Calculated properties

| formula | space group | case | functional | calculated electronic band gap [eV] | measured |
|---|---|---|---|---|---|
| Ba4P2IBr | P2/m | - | DFT-LDA | 1.1 | - |
| SnCa2Te3 | Immm | +2% uniaxial strain along [010] | hybrid DFT (HSE06) | 1.5 | - |
| GeHf3O8 | P2/m | - | hybrid DFT (HSE06) | 4.3 | - |
| ordered Ge0.75Si0.25 | P-4m2 | +1.5% uniaxial strain along [001] | mBJ | 0.8 | - |
| half-Heusler PbPtZr | - | on the lattice of ZrPtSn | DFT (PBEsol) | 0.9 | - |
| NiPtCo2 | I4/mmm | -3% biaxial strain in the (100) plane, other dimensions held | HISS | 0.0 | - |
| GaMg2PN4 | Pmn21 | +0.8% biaxial strain in the (001) plane | DFT (r2SCAN) | 3.0 | - |
| Zn2HgMg2Se5 | I-4m2 | at 1 GPa | HISS+SOC | 2.2 | - |
| W2SrBaO8 | I-4 | - | hybrid DFT (HSE06) | 6.0 | - |
| indium monoantimonide | P4/nmm | on the lattice of InBi | HISS | 0.0 | unstrained InSb (zincblende, F-43m): band gap 0.17 eV (300 K) |
| WOF3 | Cmcm | +0.8% biaxial strain in the (100) plane | DFT-LDA | 0.0 | - |
| anhydrous magnesium chloride | I-42d | - | DD-r²SCANH | 9.3 | MgCl2 (R-3m): band gap 9.2 eV |